* tantalum disulfide (TaS2), freestanding sheet, double layer, 180° relative rotation, S facing a hollow of the other layer: DFT-LDA work function 6.27 eV
* SeTeZr, freestanding sheet, bilayer, 180° twist, Se on top of Se: PBE+D3(BJ) (remark: doubtful) work function 4.89 eV
* cobalt dioxide (CoO2), freestanding sheet: rev-vdW-DF2 work function 7.94 eV
* titanium diselenide (TiSe2), freestanding sheet, parallel-stacked bilayer with Se directly above non-interfacial Se: rev-vdW-DF2 work function 5.53 eV
* BiGeSbSe4, freestanding sheet: DFT-LDA (remark: doubtful) work function 5.20 eV
* VSSe, sheet: DFT-LDA (remark: doubtful) work function 5.69 eV
* PtTe, freestanding sheet, bilayer, 180° twist, Te on top of Te: WC work function 4.61 eV
* GaIn2Se4, freestanding sheet: rev-vdW-DF2 (remark: doubtful) work function 4.36 eV
* niobium disulfide (NbS2), freestanding sheet, bilayer, one layer rotated by 180°, S directly above Nb: PBE+D3(BJ) work function 6.10 eV
* GST124 (GeSb2Te4), freestanding sheet, 2L, parallel orientation, Te eclipsing Te: rev-vdW-DF2 (remark: doubtful) work function 4.38 eV
* carbon (C), freestanding sheet: rev-vdW-DF2 (remark: doubtful) work function 4.40 eV
* B2CTe, freestanding sheet, bilayer, 180° twist, B on top of B: DFT-LDA (remark: doubtful) work function 3.45 eV
* zirconium ditelluride (ZrTe2), freestanding sheet, 2L, parallel orientation, Te eclipsing Te: DFT (PBE) work function 4.78 eV
* cobalt ditelluride (CoTe2), freestanding sheet: DFT (PBEsol) work function 4.98 eV
* BrCGa, freestanding sheet, bilayer, one layer rotated by 180°, Br directly above Ga: PBE+D3(BJ) work function 5.50 eV
* zinc thioaluminate (ZnAl2S4), freestanding sheet, two monolayers in the same orientation, sulfur above aluminum: vdW-DF-cx (remark: doubtful) work function 3.06 eV
* BrClPt, freestanding sheet: r2SCAN+rVV10 (remark: doubtful) work function 5.36 eV
* BSb, sheet, two layers, turned 180°, Sb over a hollow: LDA+SOC work function 4.89 eV
* Cr2Se2Te, freestanding sheet, bilayer, one layer rotated by 180°, Te directly above Cr: LDA+U (remark: doubtful) work function 5.85 eV
* BiBrInP, freestanding sheet, two monolayers in the same orientation, bismuth above bromine: r2SCAN+D3(BJ) (remark: doubtful) work function 4.97 eV
* BiGeSbTe4, freestanding sheet, 2L, parallel orientation, Te eclipsing Te: DFT-LDA (remark: doubtful) work function 5.41 eV
* thallium(I) oxide (Tl2O), freestanding sheet, bilayer, 180° twist, Tl on top of Tl: PBEsol+D3(BJ) (remark: doubtful) work function 4.53 eV
* HfSeTe, sheet, two layers, parallel, Te over Hf: DFT (PBE) (remark: doubtful) work function 4.85 eV
* ScSbSe2Te, sheet, two layers, turned 180°, Te over Se: DFT-LDA (remark: doubtful) work function 3.97 eV